Simulation summary

## β-Ga2O3 (C2/m), N on O's site, threefold (two tetrahedral Ga neighbors) O site, charge +1, N relaxed off the site
PBEsol results
shortest N–O distance among the neighbors of N and of its initial site: 1.53 Å
N–O bond-stretching force constant (closest O atom among the neighbours of N and of its original site): 10.0 eV/Å²
interatomic distance from N to each of its 2 nearest Ga among the neighbours of N and of its original site: 1.96 Å
k_stretch(N–Ga) for the 2 nearest Ga neighbouring N or its starting site: 8.2 eV/Å²
N–Ga distance for the 3rd nearest Ga atom among the neighbors of N and of its initial site: 2.04 Å
longitudinal spring constant between nitrogen and its 3rd nearest gallium atom among the neighbors of its relaxed and initial positions: 5.3 eV/Å²

## α-Al2O3, substitutional N on the O site, charge +5, N relaxed off the site, like an interstitial beside a vacancy
PBEsol results
interatomic distance from N to each of its 2 nearest O among the neighbours of N and of its original site: 1.28 Å
k_stretch(N–O) for the 2 nearest O neighbouring N or its starting site: 35.7 eV/Å²
interatomic distance from N to each of its 2 nearest Al among the neighbours of N and of its original site: 2.86 Å
k_stretch(N–Al) for the 2 nearest Al neighbouring N or its starting site: 0.4 eV/Å²
N···Al contact distance for the 3rd to 4th closest of the Al atoms adjacent to N or to its site before relaxation: 3.05 Å
N–Al bond-stretching force constant (3rd to 4th closest Al atoms among the neighbours of N and of its original site): 0.5 eV/Å²